DFT results

At the ωB97M-V//r²SCAN+rVV10 level, the reaction O-SiH2I* + O3 → O-SiHI(OOOH)* (oxidant's insertion; following O-H* + SiH2I2 → O-SiH2I* + HI; the grafted Si is bonded to one O of the surface) on alpha-cristobalite SiO2 (101) surface, single silanol coverage 4.9 /nm² (1.63 nm² cell) (remark: not checked against measurements) shows an adsorption energy prior to reaction, negative for binding of -0.08 eV and an E_rxn (product vs. separated reactants) of -4.02 eV.